compound & symmetry & method & structural energy difference relative to the Imma form [meV per atom] \\
\hline
CaHfO3 & R-3c & PET-MAD-S 1.6 (machine-learned potential) & 6.29 \\